When AuAg6 (R-3) is calculated with PET-OMat-S (machine-learned potential), the bulk modulus K is 93 GPa.
When the (100) surface of MnP-type nickel monosilicide (Pnma) (slab thickness = 10.2 Å) is calculated with DFT-PBE, the E_vac − EF is 4.6 eV. Measurements on NiSi (Pnma) find a work function of 4.84 eV (approximate value).
When the (100) surface of orthorhombic SiGe (Pmma) (4.0 Å layer with hydrogen surface passivation) is calculated with HSE06@PBE, the electron affinity is 2.6 eV.
We ran r2SCAN+D3(BJ) on C replacing N in a sheet of boron nitride (BN) (1/16 substitution) and found that its substitution energy E_sub is 4.3 eV.
When monoclinic Mg2MnB6 (C2/m) is calculated with SevenNet-0 (machine-learned potential), the ΔEf is -0.3 eV atom⁻¹.
We ran DFT-PBEsol on the (010) surface of orthorhombic Ga2InP2As (Imm2) (slab thickness = 12.0 Å) and found that its valence band maximum below the vacuum level is 5.0 eV.
We ran DFT (LDA) on a sheet of 4H-SnS2 (P63mc) (2 layers) and found that its valence band maximum below the vacuum level is 6.8 eV. Experiment gives SnS2 (P-3m1) an ionisation energy of 6.44 eV (single crystal, 300 K, slight surface contamination, possible band bending, XPS).
We ran MS2 on monoclinic HfZrTi2Si4Ge4 (P2) and found that its D(E) averaged from about 0.4 eV below to about 0.4 eV above EF is 0.341 states/eV per atom.
When orthorhombic TiSnS4 (Imma) is calculated with DFT-PBE, the mean atomic volume is 22 Å³ per atom.
We ran DFT-PBEsol on Ge substituting for N (site 4 of 4) in alpha-Si3N4 (P31c) (1 in 16) and found that its total spin moment per cell is 1 μ_B and its largest local spin magnetic moment μ_spin is 0.320 μ_B.
We ran HSE06@PBE on cesium silver indium chloride double perovskite (Fm-3m) and found that its calculated widest gap in the density of states around EF is 2.375 eV and its calculated gap between the highest occupied and lowest unoccupied levels is 2.375 eV.
When a neutral Nb-on-Si antisite (site 1 of 3) in rhombohedral NbSi3C4 (R3m) (32-atom supercell) is calculated with DFT-r2SCAN (remark: doubtful: the average over energy may be far from the value at the Fermi level itself, and can even change the other way), the D(E) averaged from about 0.4 eV below to about 0.4 eV above EF is 0.285 states/eV per atom.
When the (100) surface of orthorhombic CdZnF4 (Cmmm) (slab thickness = 13.9 Å) is calculated with RPBE (remark: doubtful: it includes the strain energy of another functional's geometry), the surface formation energy is 0.3 J m-2.
When As substituting for S (next to 3 Ga) in InGaS2 (P-3m1) (6.25% As) is calculated with PBE+D3(BJ), the cell parameter a is 3.762 Å, the unit-cell parameter c is 15.62 Å, the ⟨dNN⟩ (dopant site, 3-fold coordination) is 2.433 Å and the relative change in mean atomic volume is 0.379 %.
We ran DFT-PBEsol on the (100) surface of tetragonal Sc2S2Se (I-4m2) (slab thickness = 11.3 Å) and found that its E_vac − EF is 5.7 eV.
We ran DFT-HSE06 on a sheet of SnScSbTe4 (remark: doubtful: the step to a band edge, which was taken from another method's bands, may not hold here) and found that its calculated widest gap in the density of states around EF is 0.659 eV and its calculated gap between the highest occupied and lowest unoccupied levels is 0.659 eV.